Calculated properties

According to rev-vdW-DF2//r2SCAN+rVV10, the reaction O-H* + Hf(NEtMe)4 → O-Hf(NEtMe)3* + HNEtMe (first ligand exchange) on Si(100)-(2×1) with 0.5 ML OH and 0.5 ML H, one of each per dimer, every OH on the same side of the dimer row (periodic surface cell, 1.18 nm²) (remark: r2SCAN+rVV10 missed its lab check on barriers; no saddle was found; the barrier from the intact adsorbed state is unknown) has an overall barrier (largest rise from any state to a later one, desorption included) of 0.58 eV.
At the HSE06-D3(BJ)//r2SCAN+rVV10 level, the ligand transfer F* + BCl3 → Cl* + BFCl2, which hands Cl to a top Hf atom (originally bonded to 5 F and 3 O) on fluorinated monoclinic HfO2(-111) surface at a F coverage of 18.3 nm⁻² (1.31 nm^2 surface supercell) (remark: r2SCAN+rVV10 missed its lab check on barriers; a lower path may exist; a surface atom is also pulled from its site; the product has a lower form; the starting site has a lower form; the surface is metastable, as it has a lower form) shows an overall barrier (largest rise from any state to a later one, desorption included) of 0.84 eV.